{"compound": "hexagonal Al2 Fe1 Zr6", "space_group": "P-62m, #189", "system": "(10-10) slab, Zr termination above Al", "method": "r2SCAN", "moment within spheres of topmost atoms (Fe) [μB]": 1.35}
{"compound": "MnP-type iron(III) phosphide", "system": "(001) slab, P termination above Fe", "method": "r2SCAN", "moment within spheres of topmost atoms (Fe) [μB]": 2.17}
{"compound": "rhombohedral Co2 Ir3", "space_group": "R-3m, #166", "system": "(01-12) slab, half a plane of Ir termination above Co, Ir and Ir", "method": "r2SCAN", "moment within spheres of topmost atoms (Co) [μB]": 2.15}
{"compound": "triclinic O15 V8", "space_group": "P-1, #2", "system": "(1-10) slab, half a plane of O termination above half a plane of V, 2 O, V, half a plane of O and O", "method": "r2SCAN", "moment within spheres of topmost atoms (V) [μB]": 0.52}
{"compound": "monoclinic Ni3 Pd7", "space_group": "C2/m, #12", "system": "(510) slab, Ni3 Pd7 termination above Ni3 Pd7", "method": "r2SCAN", "moment within spheres of topmost atoms (Pd) [μB]": 0.27, "moment within spheres of topmost atoms (Ni) [μB]": 1.21}
{"compound": "γ′-trinickel aluminide", "space_group": "Pm-3m, #221", "system": "(111) slab, Ni3Al termination above Ni3Al", "method": "r2SCAN", "moment within spheres of topmost atoms (Ni) [μB]": 0.46}
{"compound": "orthorhombic Ca3 Mn1 N3", "space_group": "Cmcm, #63", "system": "(001) slab, Ca3 Mn1 N3 termination above Ca3 Mn1 N3", "method": "r2SCAN", "moment within spheres of topmost atoms (Mn) [μB]": 1.02}
{"compound": "tetragonal platinum manganese (MnPt)", "space_group": "P4/mmm, #123", "system": "(100) slab, half a plane of Mn termination above Pt", "method": "r2SCAN", "moment within spheres of topmost atoms (Mn) [μB]": 4.19}